{"formula": "Nb4SnB2S", "sg": "P-6m2", "xc": "PET-OMAD, quasi-harmonic to first order (on a structure that the potential relaxed and DFT didn't)", "direction-averaged linear CTE at room temperature (MLIP) [ppm/°C]": 8.0, "mean linear thermal expansion coefficient from 300 to 1000 K predicted by a machine-learning potential [ppm/°C]": 8.9, "average Grüneisen parameter at room temperature from a machine-learning potential": 1.63, "a-axis CTE at room temperature (MLIP) [ppm/°C]": 9.9, "b-axis CTE at room temperature (ML potential) [ppm/°C]": 9.9, "α_c (300 K, MLIP) [ppm/°C]": 4.4}